Simulation summary

Compound & Space group & Method & Result \\
\hline
Sc2Fe3Ru & P6_3/mmc & DFT-r2SCAN & magnetization M 1.0 μB per atom \\
YV6Ge6 & P6/mmm & DFT-r2SCAN & volume 15 Å³/atom \\